Computed values

compound, system, theory, remark, initial-state Zn 1s binding-energy shift (relative to its element's mean in the defect-free film) [eV], initial-state Zn 1s binding-energy shift (relative to the same atom without the defect) [eV]
amorphous InGaZnO4 of low density (4.75 g/cm³), "Zn atom (bonded to 4 O; 2.68 Å from the defect) at an O vacancy holding two H (charge +2; as one H on metal and a hydroxyl; the missing O was bonded to 2 In and 1 Zn; nearest metals In at 2.0 Å, Zn at 2.5 Å, Zn at 2.8 Å, Zn at 3.7 Å and Ga at 4.0 Å)", r2SCAN, "not checked against measurements; a learned potential made the glass; includes a lasting rearrangement of the glass; without the cell's charged background, about 0.2 eV higher per unit of positive charge; with the core hole its sign may differ", 0.46, -0.18